Computed values

DFT-r2SCAN gives SrLu2Se4 [Fd-3m] a cell volume per atom of 31.0 Å3/atom.